Simulation summary

formula	functional	remark	result
adsorbed Ir(CO) on the Si-terminated (011) facet of IrSi (axes chosen so that b < a < c)	rev-vdW-DF2	this method missed its lab check	formation energy relative to Ir(s), CH₄(g), H₂O(g) and H₂(g) 1.47 eV
Si(CH₃)₂/Mo(110)	RPBE//rev-vdW-DF2	the same calculation in rev-vdW-DF2 missed its lab check	ΔEf (vs. CH₄(g), SiH₄(g), H₂(g)) 0.24 eV
adsorbed MoO₂(HCl)NCl on β-phase Mo₂N(001) with a mixed Mo–N termination	rev-vdW-DF2	this method missed its lab check; some starts fell apart, so it may be short-lived	E_f [Mo(s)/HCl(g)/NH₃(g)/H₂O(g)/H₂(g) references] -4.06 eV
AlH(CH₃) on the Al-terminated (001) surface of θ-phase CuAl₂	r2SCAN+rVV10//rev-vdW-DF2	the same calculation in rev-vdW-DF2 missed its lab check	formation energy with respect to solid Al and gas-phase CH₄ 0.04 eV